Calculated properties

formula, symmetry, method, result
Y₃Rh₄In, #123, DFT-r2SCAN, In 5p PDOS per atom integrated over occupied states 2.1; mean energy of the filled indium 5p states measured from the Fermi level -3.18 eV
ScNbFe₂, #225, DFT-r2SCAN, Sc 3d PDOS per atom integrated over occupied states 2.0; mean energy of the filled scandium 3d states measured from the Fermi level -2.00 eV; Nb 4d PDOS per atom integrated over occupied states 4.4; mean energy of the filled niobium 4d states measured from the Fermi level -2.15 eV; Fe 3d PDOS per atom integrated over occupied states 6.9; mean energy of the filled iron 3d states measured from the Fermi level -1.78 eV
La₂SbO₅F, #14, DFT-r2SCAN, La 5d PDOS per atom integrated over occupied states 1.1; centre of gravity of the occupied La 5d states with respect to the top of the valence band -2.50 eV; La 4f PDOS per atom integrated over occupied states 0.2; centre of gravity of the occupied La 4f states with respect to the top of the valence band -1.64 eV; Sb 5s PDOS per atom integrated over occupied states 0.7; centre of gravity of the occupied Sb 5s states with respect to the top of the valence band -7.24 eV
Ba2AuBi3, Pmm2, r²SCAN+rVV10, Ba 5p PDOS per atom integrated over occupied states 6.0; mean energy of the filled barium 5p states measured from the Fermi level -14.22 eV; Au 5d PDOS per atom integrated over occupied states 9.8; mean energy of the filled gold 5d states measured from the Fermi level -4.67 eV; Bi 6s PDOS per atom integrated over occupied states 1.9; mean energy of the filled bismuth 6s states measured from the Fermi level -10.95 eV
CoNiGa₂, #123, DFT-r2SCAN, Co 3d PDOS per atom integrated over occupied states 8.0; mean energy of the filled cobalt 3d states measured from the Fermi level -2.12 eV; Ni 3d PDOS per atom integrated over occupied states 8.9; mean energy of the filled nickel 3d states measured from the Fermi level -2.31 eV; Ga 4s PDOS per atom integrated over occupied states 1.1; mean energy of the filled gallium 4s states measured from the Fermi level -7.90 eV
Zn₃B₇O₁₃Cl, #161, DFT-r2SCAN, Cl 3p PDOS per atom integrated over occupied states 5.7; centre of gravity of the occupied Cl 3p states with respect to the top of the valence band -2.09 eV
Tl₃Pr₃HfS₈, #166, r²SCAN+rVV10, Tl 6s PDOS per atom integrated over occupied states 1.9; centre of gravity of the occupied Tl 6s states with respect to the top of the valence band -4.34 eV; Tl 6p PDOS per atom integrated over occupied states 0.9; Pr 5d PDOS per atom integrated over occupied states 1.8; Hf 5d PDOS per atom integrated over occupied states 2.5; S 3p PDOS per atom integrated over occupied states 4.7
Cu₄AuGa, #59, DFT-r2SCAN, Cu 3d PDOS per atom integrated over occupied states 9.8; mean energy of the filled copper 3d states measured from the Fermi level -3.11 eV; Au 5d PDOS per atom integrated over occupied states 9.7; mean energy of the filled gold 5d states measured from the Fermi level -5.42 eV; Ga 4s PDOS per atom integrated over occupied states 1.4; mean energy of the filled gallium 4s states measured from the Fermi level -7.23 eV
SbNH₃F₆, #15, r²SCAN+rVV10, H 1s PDOS per atom integrated over occupied states 0.4; centre of gravity of the occupied H 1s states with respect to the top of the valence band -5.82 eV; F 2p PDOS per atom integrated over occupied states 5.6; centre of gravity of the occupied F 2p states with respect to the top of the valence band -1.33 eV
Ti₂NbAuC, #123, DFT-r2SCAN, C 2p PDOS per atom integrated over occupied states 3.4; mean energy of the filled carbon 2p states measured from the Fermi level -3.88 eV
La₃Pt₈Ga₃, #12, DFT-r2SCAN, Ga 4s PDOS per atom integrated over occupied states 1.2; mean energy of the filled gallium 4s states measured from the Fermi level -7.12 eV; Ga 4p PDOS per atom integrated over occupied states 2.1; mean energy of the filled gallium 4p states measured from the Fermi level -3.72 eV
SrZnAsF, #129, DFT-r2SCAN, F 2p PDOS per atom integrated over occupied states 5.8; centre of gravity of the occupied F 2p states with respect to the top of the valence band -6.11 eV
Ti8S3, C2/m, DFT-r2SCAN, Ti 3d PDOS per atom integrated over occupied states 3.0; mean energy of the filled titanium 3d states measured from the Fermi level -1.50 eV; S 3p PDOS per atom integrated over occupied states 4.6; mean energy of the filled sulfur 3p states measured from the Fermi level -6.03 eV
CsDy(C2O4)(SO4)·H2O, P21/c, r²SCAN+rVV10, C 2p PDOS per atom integrated over occupied states 1.9; centre of gravity of the occupied C 2p states with respect to the top of the valence band -6.32 eV; S 3p PDOS per atom integrated over occupied states 1.2; centre of gravity of the occupied S 3p states with respect to the top of the valence band -5.91 eV; O 2p PDOS per atom integrated over occupied states 4.8; centre of gravity of the occupied O 2p states with respect to the top of the valence band -3.00 eV
TlAgHfSeS₂, #11, DFT-r2SCAN, Tl 6s PDOS per atom integrated over occupied states 1.9; centre of gravity of the occupied Tl 6s states with respect to the top of the valence band -5.04 eV; Tl 6p PDOS per atom integrated over occupied states 0.9; Ag 4d PDOS per atom integrated over occupied states 9.8; centre of gravity of the occupied Ag 4d states with respect to the top of the valence band -4.43 eV; Hf 5d PDOS per atom integrated over occupied states 2.6
BaRuAsF, #129, DFT-r2SCAN, As 4p PDOS per atom integrated over occupied states 3.7; mean energy of the filled arsenic 4p states measured from the Fermi level -3.71 eV; F 2p PDOS per atom integrated over occupied states 5.7; mean energy of the filled fluorine 2p states measured from the Fermi level -6.16 eV